Computed values

crystal	case	theory	remark	binding energy of H relative to an interstitial H 5.7 Å into the amorphous Si₃N₄, E_F at the valence-band maximum of Al₀.₂₅Ga₀.₇₅N (positive = bound) [eV]	binding energy of H relative to an interstitial H 5.7 Å into the amorphous Si₃N₄, E_F at the Al₀.₂₅Ga₀.₇₅N midgap (positive = bound) [eV]
an N vacancy with added H near the interface of Si3N4 on the polar faces of Al0.25Ga0.75N	1.2 Å into the amorphous Si3N4 from interface 1, the metal face, (0001), of Al0.25Ga0.75N against Si3N4	r2SCAN	one site in one model; the passivant doesn't stay bonded at the defect; its depth differs with its charge; not checked against measurements	-0.63	0.16